Computed values

## a single Pt adatom on bare WC(0001), ending in W
r2SCAN+rVV10 results
closest W separation at the diffusion saddle point (lowest-barrier hop): 2.50 Å
elevation above the unadsorbed surface's outermost atom at the activated state of the easiest hop: 1.99 Å
net Bader charge at the saddle point of the lowest-energy hopping path: -0.82 e
size of the adatom's Hirshfeld spin moment at the activated state of the easiest hop: 0.00 μB